Simulation summary

| crystal | symmetry | method | remark | result |
|---|---|---|---|---|
| orthorhombic TiAlAg2 | Cmcm, No. 63 | HSE06 | - | calculated bandgap 0.00 eV |
| tetragonal ZnInGaSe4 | I-4, No. 82 | r2SCAN | - | total (electronic + ionic) dielectric constant 10.2 |
| monoclinic CaAuO2 | C2/m, No. 12 | PBEsol | - | directionally averaged long-wavelength refractive index 2.836 |
| triclinic SiGe3Te4I4 | P1, No. 1 | LDA | doubtful: it includes the strain energy of another functional's geometry | E_mix (ref. SiTeI and GeTeI, both C2/m) 1.865 meV/atom |